Computed values

Ta occupying the Al sublattice at the Σ9 (221)[1-10] symmetric tilt boundary of CsCl-structured NiAl, 1.35 solute atoms per nm² | DFT-r2SCAN (remark: a lower structure may exist) | nearest-neighbour Ta–Ni spacing (minimum) 2.48 Å | nearest-neighbour Ta–Al spacing (minimum) 2.72 Å | tantalum solute charge by Bader partitioning 0.97 e | expansion normal to the boundary relative to the clean boundary 0.01 Å